First-principles data

Calculations on B2 AuMg (Pm-3m) with AM05 yield a DOS within ~0.2 eV of EF of 0.284 states/eV per atom and a mean Fermi speed of 13.37 10⁵ m/s. With PET-OMat-S (machine-learned potential), we obtain for VRuRhPt (Pmmm) a ΔHf of -0.37 eV/atom.